First-principles data

GAM run on Ga2BN3 (space group Imm2) finished: effective mass of electrons = 0.26 m₀
HSE06+D3(BJ) run on C16F8I2 (space group P2_1/c, #14), P = 2 GPa (remark: doubtful) finished: effective mass of electrons = 2.25 m₀
r²SCAN+rVV10 run on Cs2CoSeSF (space group Cm, #8), +1% axial strain in the [11-20] direction (remark: doubtful) finished: effective mass of electrons = 0.89 m₀
r2SCAN run on ordered RuSi0.75Ge0.25 (space group R3, #146) (remark: doubtful: the gap is so narrow that the bands may be inverted) finished: effective mass of electrons = 1.15 m₀